Simulation summary

- BaLiLuS3 [C2/m, no. 12]: r2SCAN bulk modulus B 57 GPa
- Mg4O5V [I4/m, no. 87]: r2SCAN bulk modulus B 172 GPa
- Ba9Ge4O [I4/m]: r2SCAN+rVV10 bulk modulus B 28 GPa
- Al2CTe [I-42d, no. 122]: r2SCAN+rVV10 bulk modulus B 98 GPa
- Cd16CoHg15O16Se16 [P1, no. 1]: r2SCAN bulk modulus B 62 GPa
- PrNi2Ge2 [I4/mmm]: r2SCAN bulk modulus B 120 GPa
- C2ReY2 [Pnma, no. 62]: r2SCAN bulk modulus B 127 GPa
- Mo2O7Y2 pyrochlore: r2SCAN bulk modulus B 200 GPa
- KScTe2 [R-3m, no. 166]: r2SCAN+rVV10 bulk modulus B 35 GPa
- IrMo3Ta4 [Pmmm, no. 47]: r2SCAN bulk modulus B 255 GPa
- MoN2Zn [P6_3mc, no. 186]: r2SCAN+rVV10 bulk modulus B 262 GPa
- FeScSi [Pnma, no. 62]: r2SCAN bulk modulus B 111 GPa